First-principles data

## H-capped (001) face of silicon with 2×1 periodicity, cell's unreacted Si-H bonds (14, held in place) around the step BH3(g) + H* → BH2* + H2(g) (at a surface Ge atom next to Si), A_cell = 2.4 nm²
PBEsol Born charges results
remark: not checked against measurements; rough, from few k-points
total IR intensity of their stretching modes before the reaction step (electric field normal to the surface): 187 km/mol

## β-Si3N4(0001) with 6.0 NH2 and 6.0 NH per nm², cell's unreacted N-H bonds (16, held in place) around the step N-H* + Hf(NMe2)4 → N-Hf(NMe2)3* + HNMe2, 1.5 nm² cell
PBEsol Born charges results
remark: not checked against measurements; the product may have lower forms; rough, from few k-points
total infrared stretching intensity after the reaction step, polarised perpendicular to the surface: 151 km/mol

## H-covered 4H-SiC(000-1) with bilayer steps, cell's unreacted C-H bonds (36, held in place) around the step SiH2(g) + H* → SiH3* (at a surface Si atom at a step's edge; with very narrow terraces), 2.6 nm² cell
PBEsol Born charges results
remark: not checked against measurements; rough, from few k-points
total IR intensity of their stretching modes before the reaction step (electric field normal to the surface): 14 km/mol

## amorphous SiO2 with 4.1 OH/nm², cell's unreacted O-H bonds (2, held in place) around the step O-H* + SiMe3(NMe2) → O-SiMe2(NMe2)* + CH4, A_cell = 1.5 nm²
PBEsol Born charges results
remark: not checked against measurements; one small patch, and a learned potential made the glass; rough, from few k-points
total IR intensity of their stretching modes before the reaction step (electric field normal to the surface): 23 km/mol

## otherwise hydrogen-terminated Ge(110) surface, cell's unreacted Ge-H bonds (9, held in place) around the step GeH4(g) → GeH3* + H* (at two bonded surface atoms (bare Ge and bare Ge)), A_cell = 1.4 nm²
PBEsol Born charges results
remark: not checked against measurements; rough, from few k-points
total IR intensity of their stretching modes before the reaction step (electric field normal to the surface): 135 km/mol